Calculated properties

the Bethe-Salpeter equation for an X-ray absorption spectrum (on r2SCAN's bands) gives monoclinic NO₂F (space group C2/c) a Bethe–Salpeter F 1s photoabsorption cross section at the lowest-energy peak of 4.16 Mb.
the Bethe-Salpeter equation for an X-ray absorption spectrum (on r2SCAN's bands) gives rutile MgF₂ (space group P4₂/mnm) a Bethe–Salpeter F 1s photoabsorption cross section at the lowest-energy peak of 1.47 Mb.
the Bethe-Salpeter equation for an X-ray absorption spectrum (on r2SCAN's bands) predicts that NF3 (space group I-43m) has a Bethe–Salpeter F 1s photoabsorption cross section at the lowest-energy peak of 4.77 Mb.